Simulation summary

Formula  System  Functional  Remark  Result
InMe3/Cu(110) adsorption system with no coadsorbates  coverage 0.93 per nm², reacted: split into InCH3 (on Cu) and 2 × CH3 (on Cu), 2 In-C bonds opened  r2SCAN+rVV10  -  summed Bader charge over the original adsorbate atoms -0.38 e; work function shift upon adsorption -0.30 eV
InMe3 adsorbed on GaN(0001), with three F for every four top Ga atoms  coverage 0.95 per nm², reacted: split into InC2H6 (on F and Ga) and CH3 (on Ga), 1 In-C bond opened  r2SCAN+rVV10  the slab has an unscreened polarization field  summed Bader charge over the original adsorbate atoms 0.72 e; adsorption-induced vacuum level shift -1.28 eV